Calculated properties

amorphous SiO$_2$ with 4.1×10¹⁴ OH/cm², reaction MoF6 → MoF5* + F* at a full inhibitor layer of (dimethylamino)trimethylsilane (bound by SiMe3(NMe2) + H* → SiC3H9* + C2H7N; 2.8 per nm²), less one molecule per cell,, in-plane cell area 1.45 nm², pressure of the gas 10 Pa by transition-state theory on r²SCAN+rVV10 (remark: not checked against measurements; an unconfirmed saddle; one patch of a glass that a learned potential made; the product can fall back, so it assumes a further step that takes 1 s; the slab has a lower form; with estimated vibrations) → log10 of the site-normalized net reaction rate in s⁻¹ at 250 °C, with competing channels neglected -6.2, log10 of the site-normalized net reaction rate in s⁻¹ at 400 °C, with competing channels neglected -7.8, log10 of the site-normalized net reaction rate in s⁻¹ at 550 °C, with competing channels neglected -8.8
reaction Ti(CH3NCH2)(N(CH3)2)* → Ti(N(CH3)2)* + CH3NCH2* on Al-terminated Al3Ti(110) by r²SCAN+rVV10//rev-vdW-DF2 (remark: this method puts whole depositions too far uphill; may include the slab's own magnetism; the program warned about an electronic state) → reaction energy E$_{rxn}$, non-interacting separate adsorbates 1.31 eV
amorphous InGaZnO4, In atom (bonded to 6 O; 3.59 Å from the defect) at interstitial H (charge -1; as H on metal; nearest metals Zn at 1.7 Å, In at 1.9 Å, Zn at 2.4 Å, In at 3.1 Å and Ga at 3.5 Å) by LAK on r²SCAN geometries (remark: such values missed their lab check, which had only other elements; a learned potential made the glass; usually not the lowest form at this charge) → C_Q (e²qQ/h) of ¹¹⁵In -141 MHz
HfO$_2$:(In,Nb) in the polar Pca2₁ phase, on 3.12% and 3.12% of cation sites respectively, σ = 0, single SQS configuration, Hf$_{30}$InNbO$_{64}$ by DFT-HSE06 → orientationally averaged static dielectric constant, clamped cell 21.4, static dielectric constant along the long a axis at fixed strain 18.8, ε$_{22}$^S (static) 23.2, static k value along the polar c axis at fixed strain 22.1
bare TiN(100), reaction [C2H6N]* + RuCp2 → C5H5* + [C2H6N]Ru(C5H5) (RuCp2 = bis(cyclopentadienyl)ruthenium) at a full inhibitor layer of bis(dimethylamino)dimethylsilane (bound by SiMe2(NMe2)2 → SiC4H12N* + C2H6N*; 1.1 per nm²), 1.78 nm² cell by rev-vdW-DF2//r²SCAN+rVV10 (remark: not checked against measurements; a structure isn't fully relaxed; from a constrained structure, not a true saddle) → E$_{TS}$ relative to the separated reactants 3.11 eV
WSi$_2$ (tungsten disilicide) (space group I4/mmm), unsupported (110) film with a thickness of 1.36 nm, made, 6-atomic-layer-thick film by DFT-r2SCAN → Fermi-level DOS per atom 0.470 states/(eV atom)
ZrO$_2$ in the tetragonal P42/nmc structure with Sc replacing 6.25% of the cations and F replacing 3.12% of the anions, σ = 0, single SQS configuration, Zr$_{30}$Sc$_2$O$_{62}$F$_2$ by DFT-PBEsol (remark: not checked against measurements) → direction-averaged optical permittivity 5.47
beta-gallium(III) oxide (space group C2/m), Fe replacing Ga (FeGa), octahedral Ga site, neutral, 5 unpaired electrons, 1e20 defects/cm³, 300 K, relaxation-time approximation by r²SCAN + T-matrix and Boltzmann transport (remark: this method missed its lab check; leaves out scattering by the defect's spin or reorientation; the change in the bonds probably reaches beyond the atoms calculated) → frequency below which phonons contribute 50% of κ$_L$ 2.3 THz, phonon MFP Λ at κ$_{cum}$/κ$_L$ = 50% 77 nm
3C-silicon carbide, O–vacancy complex (OC–VSi), 3C polytype, charge 0, spin 1, about C3v symmetry, nucleus: C with 3 Si at 1.83 Å, with the most spin, mean of 3 alike by r²SCAN on HSE06 geometries → net spin within the atom's Voronoi cell 0.532 electrons
gas-phase reaction Mo(CO)5 + B(OH)(OSiH3)2 → MoH(OB(OSiH3)2)(CO)5, second reactant: a molecular model of boron's hydroxyl; surface modeled: silica by ωB97M-V//ωB97X-D3(BJ) → κ$_{Eckart}$ (highest TS, 100 °C) 3, κ$_{Eckart}$ (highest TS, 200 °C) 1.9, κ$_{Eckart}$ (highest TS, 300 °C) 1.6, κ$_{Eckart}$ (highest TS, 400 °C) 1.4
polar orthorhombic Hf$_{0.5}$Zr$_{0.5}$O$_2$ (space group 29) with cation-site La at 12.5% and compensating O vacancies on 3.12% of the O sublattice, single-domain (111) epitaxial film at +2% in-plane biaxial strain, single Hf$_{14}$Zr$_{14}$La$_4$O$_{62}$ SQS, 1 ∥ long axis, 3 ∥ polarization defined relative to the fluorite phase by r²SCAN+rVV10 (remark: the polar phase is strongly distorted) → clamped-ion piezoelectric coefficient e33 0.42 C/m2, piezoelectric tensor component e33, internal-displacement contribution -1.05 C/m2, C33 at fixed internal atomic coordinates 396 GPa
amorphous In-Ga-Zn oxide (In:Ga:Zn = 5:1:3), O atom (bonded to 2 In and 2 Zn; 3.51 Å from the defect) at an O vacancy (charge 0; the missing O was bonded to 3 In and 1 Zn; nearest metals In at 1.7 Å, In at 1.9 Å, Zn at 2.2 Å, In at 2.7 Å and In at 3.5 Å) by DFT-r2SCAN (remark: such values missed their lab check; a learned potential made the glass) → ¹⁷O C_Q -3.37 MHz, EFG tensor asymmetry 0.81